| formula | space group | method | remark | m_e* [m_e] |
|---|---|---|---|---|
| Ba3S2Se4Sr3 | C2 | SCAN+rVV10 | doubtful | 0.41 |